Simulation summary

* tetragonal Pt7MnSi2 (I4/mmm, #139): PBEsol (remark: not the ground state) mean density of states in a window of roughly ±0.2 eV centred on E_F 0.436 states/eV per atom, spin polarization near the Fermi level 10.09 %, isotropic shear modulus μ (Hill approximation) 82.57 GPa, E_VRH 221.6 GPa, second-order elastic constant C11 325.4 GPa, second-order elastic constant C12 206.4 GPa
* ZrSnSe4 (Pmn21), sheet, 1 layer: r2SCAN mean density of states in a window of roughly ±0.2 eV centred on E_F 0.147 states/eV per atom
* (1 1 0) tetragonal Zn2PdY3 surface (P4/mmm, #123), 5.0 Å thick layer: PBEsol mean density of states in a window of roughly ±0.2 eV centred on E_F 1.190 states/eV per atom
* (1 0 0) tetragonal Pd2Nb surface (I4/mmm, #139), 10.0 Å thick layer: mBEEF mean density of states in a window of roughly ±0.2 eV centred on E_F 1.015 states/eV per atom